Ir-substituting Zn at the [001] symmetric tilt Σ5 (310) grain boundary in CsCl-type IrAl, 1 solute atom per 0.85 nm² / RPBE (remark: not checked against measurements) / Rice-Wang change in the work of separation per solute atom (negative if embrittling) (solute at its most stable site on either fracture surface) -0.96 eV
B at the Σ5 (210)[001] symmetric tilt grain boundary in fcc Au, one solute atom per 0.76 nm² / GGA-PBEsol (remark: only its sign in r2SCAN was checked against measurements) / Rice-Wang change in the work of separation per solute atom (negative if embrittling) (solute at its most stable site on either fracture surface) -0.10 eV
O at the Σ5 (001) twist boundary in face-centred cubic Al, 1 solute atom per 0.80 nm² / r²SCAN (remark: only its sign was checked against measurements) / Rice-Wang change in the work of separation per solute atom (negative if embrittling) (solute left where the cleavage finds it) 0.18 eV / change in the work of separation per area (solute left where the cleavage finds it) 0.04 J/m²
Sn at the coincidence interface of Mo(110) with N-terminated wurtzite AlN(000-1), one solute atom per 0.84 nm², matched at 6:5 surface cells, rotated by 19.5°, AlN strained by 1.4% and -0.6% / GGA-PBEsol (remark: the same calculation in r2SCAN missed its lab check; an idealized interface, with no sites tried inside the AlN) / Rice-Wang change in the work of separation per solute atom (negative if embrittling) (solute on the Mo fracture surface) -2.17 eV
W substituting for Sc at the coincidence interface of Al3Sc(111) with O-terminated α-quartz SiO2(0001), one solute atom per 0.87 nm², matched at 3:4 surface cells, rotated by 30°, SiO2 strained by 1.7% and 1.7% / GGA-PBEsol (remark: the same calculation in r2SCAN missed its lab check; an idealized interface, with no sites tried inside the SiO2; the partner has distorted; a lower structure may exist; the conductor would break within itself first; the fracture surfaces are metastable; the bare oxygen-rich face may have a lower form) / Rice-Wang change in the work of separation per solute atom (negative if embrittling) (solute on the Al3Sc fracture surface) 0.14 eV
Ir (fcc) sigma-3 (111)[1-10] symmetric tilt grain boundary containing Mg, 1 solute atom per 0.77 nm² / RPBE (remark: only its sign in r2SCAN was checked against measurements) / Rice-Wang change in the work of separation per solute atom (negative if embrittling) (solute at its most stable site on either fracture surface) -0.47 eV
Ag substituting for Al at the Σ3 (112)[1-10] symmetric tilt grain boundary in CsCl-type RhAl, one solute atom per 0.87 nm² / RPBE (remark: not checked against measurements) / Rice-Wang change in the work of separation per solute atom (negative if embrittling) (solute at its most stable site on either fracture surface) -0.46 eV
Sn segregated at the Σ5 (210)[001] symmetric tilt grain boundary in bcc W, 1 solute atom per 0.90 nm² / GGA-PBEsol (remark: only its sign in r2SCAN was checked against measurements) / Rice-Wang change in the work of separation per solute atom (negative if embrittling) (solute at its most stable site on either fracture surface) -2.82 eV
Ga at the Σ13 symmetric tilt grain boundary of bcc Mo with boundary plane (431) and tilt axis [-111], 1 solute atom per 1.01 nm² / GGA-PBEsol (remark: only its sign in r2SCAN was checked against measurements) / Rice-Wang change in the work of separation per solute atom (negative if embrittling) (solute at its most stable site on either fracture surface) -1.13 eV
Cu (fcc) sigma-3 (112)[1-10] symmetric tilt grain boundary containing Pt, 1 solute atom per 0.63 nm² / GGA-PBEsol (remark: only its sign in r2SCAN was checked against measurements) / Rice-Wang change in the work of separation per solute atom (negative if embrittling) (solute left where the cleavage finds it) 0.13 eV
substitutional Ru on a Si site at the C54 TiSi2(001)/bcc Ta(110) coincidence interface, solute areal density 1/(1.18 nm²), lattice-matched with 6:15 surface cells at a relative rotation of 10.7°, Ta lattice strained 1.6% and 0.2%, lattice parameters ordered a < b < c / r²SCAN (remark: this method missed its lab check; an idealized interface, with no sites tried inside the Ta; the conductor would break within itself first) / Rice-Wang change in the work of separation per solute atom (negative if embrittling) (solute on the Ta fracture surface) 1.06 eV / change in the work of separation per area (solute on the Ta fracture surface) 0.14 J/m²
zirconium impurity at the CSL Σ5 (310)[001] symmetric tilt boundary in fcc rhodium, 1 solute atom per 0.91 nm² / GGA-PBEsol (remark: only its sign in r2SCAN was checked against measurements) / Rice-Wang change in the work of separation per solute atom (negative if embrittling) (solute left where the cleavage finds it) 0.48 eV
F solute at the Cu(111)∥BLG coincidence-lattice interface, interfacial area of 0.66 nm² per solute, 12:13 surface-cell matching, rotated 16.1°, strains of -1.5% and -1.5% applied to the graphene / rev-vdW-DF2 (remark: the same calculation in r2SCAN missed its lab check; an idealized interface, with no sites tried inside the graphene) / Rice-Wang change in the work of separation per solute atom (negative if embrittling) (solute on the Cu fracture surface) -0.36 eV
substitutional W on the Co site at the coincidence-site interface of Si-terminated CoSi2(111) and elemental Ru(0001), 1 solute per 0.86 nm², 7:13 surface unit cell match, twist angle 5.2°, Ru strain 2% and 2% / r²SCAN (remark: this method missed its lab check; an idealized interface, with no sites tried inside the Ru; the conductor would break within itself first) / Rice-Wang change in the work of separation per solute atom (negative if embrittling) (solute on the CoSi2 fracture surface) 1.12 eV / change in the work of separation per area (solute on the CoSi2 fracture surface) 0.21 J/m²
C substituting for Si at the coincidence interface of C54 TiSi2(001) with two sheets of graphene, one solute atom per 0.59 nm², matched at 1:4 surface cells, rotated by 0.1°, graphene strained by -2.8% and -3.4%, with a the shortest axis and c the longest / rev-vdW-DF2 (remark: the same calculation in r2SCAN missed its lab check; an idealized interface, with no sites tried inside the graphene; the fracture surfaces are metastable) / Rice-Wang change in the work of separation per solute atom (negative if embrittling) (solute on the TiSi2 fracture surface) -0.60 eV
W at the coincidence interface of Rh(111) with N-terminated wurtzite AlN(000-1), one solute atom per 0.75 nm², matched at 4:3 surface cells, rotated by 30°, AlN strained by -0.1% and -0.1% / GGA-PBEsol (remark: the same calculation in r2SCAN missed its lab check; an idealized interface, with no sites tried inside the AlN; includes a transfer of charge that parted faces wouldn't have) / Rice-Wang change in the work of separation per solute atom (negative if embrittling) (solute on the AlN fracture surface) -1.19 eV
fluorine at the coincidence-lattice interface of ruthenium (0001) with the nitrogen-terminated (111) face of TiN, 1 solute per 1.01 nm², 16:13 surface unit cell match, twist angle 13.9°, TiN strain 0.3% and 0.3% / RPBE (remark: the same calculation in r2SCAN missed its lab check; an idealized interface, with no sites tried inside the TiN) / Rice-Wang change in the work of separation per solute atom (negative if embrittling) (solute on the Ru fracture surface) -2.66 eV
Zr segregant at the Ta-terminated Ir(111)/WC-type TaN(0001) coincidence interface, 1 solute per 1.02 nm², 16:13 surface unit cell match, twist angle 13.9°, TaN strain 2.7% and 2.7% / GGA-PBEsol (remark: the same calculation in r2SCAN missed its lab check; an idealized interface, with no sites tried inside the TaN; the conductor would break within itself first) / Rice-Wang change in the work of separation per solute atom (negative if embrittling) (solute on the Ir fracture surface) -0.65 eV